{"formula": "GaAg2SrSi(100) surface", "sg": "I4mm", "case": "film 6.7 angstroms in thickness", "xc": "rev-vdW-DF2", "average DOS within approximately ±0.2 eV of the Fermi level [states/eV per atom]": 0.563}
{"formula": "Sb2SSeI2", "sg": "Pm", "case": "isolated sheet, 2L", "xc": "PBEsol+D3(BJ)", "calculated smallest direct gap [eV]": 1.401}
{"formula": "ZrCaP2", "sg": "R3m", "xc": "r2SCAN", "enthalpy of formation [eV atom⁻¹]": -1.39}
{"formula": "In2PtY6", "sg": "P-62m", "xc": "r2SCAN+SOC", "average DOS within approximately ±0.4 eV of the Fermi level [states/eV per atom]": 1.222}
{"formula": "2H beta-gallium selenide", "case": "germanium atom occupying a selenium lattice site, 1 out of 16", "xc": "r2SCAN+rVV10", "a [Å]": 3.793, "cell parameter along the c axis [Å]": 15.82, "average of the 3 shortest interatomic distances from the doping site [Å]": 2.347, "volume change per atom [%]": -0.295}
{"formula": "Li4CuNBr2", "sg": "Immm", "case": "(100) surface, 5.5 Å film", "xc": "HISS+SOC", "calculated Eg [eV]": 0.58}
{"formula": "HfNb2Ir9", "sg": "P-3m1", "xc": "r2SCAN", "polycrystalline transverse sound velocity [km s⁻¹]": 3.249, "θD^el [K]": 435.3}
{"formula": "Sc3AsSe", "sg": "P21/m", "xc": "PET-MAD-S 1.6 (machine-learned potential)", "enthalpy of formation [eV atom⁻¹]": -1.34}
{"formula": "AlInSr6(100) surface", "sg": "I4/mmm", "case": "film 14.3 angstroms in thickness", "xc": "LDA", "remark": "doubtful", "average DOS within approximately ±0.2 eV of the Fermi level [states/eV per atom]": 0.946}
{"formula": "AlB2-type VB2", "sg": "P6/mmm", "case": "Cl substituting for B, 1 in 16", "xc": "LDA", "average DOS within approximately ±0.4 eV of the Fermi level [states/eV per atom]": 0.468}
{"formula": "Ga4AuSr2Ge3", "sg": "P-4m2", "case": "silver atom occupying a gold lattice site, 1 out of 4", "xc": "PBEsol", "substitution energy E_sub [eV]": 0.67}
{"formula": "InNi5V", "sg": "P4/mmm", "case": "neutral vanadium on the nickel site (10-fold site), 28-atom host supercell", "xc": "LDA", "average DOS within approximately ±0.4 eV of the Fermi level [states/eV per atom]": 0.772, "spin polarization near the Fermi level [%]": 0.57, "total spin magnetic moment of the cell [μB]": 1.594, "maximum local spin moment [μB]": 0.791}
{"formula": "Ru5ZrSc4(110) surface", "sg": "P4/mmm", "case": "film 6.8 angstroms in thickness", "xc": "PBEsol", "electron work function [eV]": 4.36}
{"formula": "vanadium diselenide", "case": "neutral vanadium monovacancy in a sheet, 36-atom host supercell", "xc": "PBEsol", "distance between the outermost atomic planes [Å]": 3.282, "average displacement of first-nearest-neighbor atoms away from the defect site [Å]": -0.285, "maximum atomic displacement in the host lattice [Å]": 0.424}
{"formula": "NiPt3Fe4", "sg": "P4/mmm", "xc": "HSE06", "remark": "doubtful: it includes the strain energy of another functional's geometry", "enthalpy of formation [eV atom⁻¹]": -0.40}
{"formula": "Cr2WTiN2(110) surface", "sg": "P4mm", "case": "film 6.2 angstroms in thickness", "xc": "PBEsol", "specific surface energy [J m⁻²]": 2.28}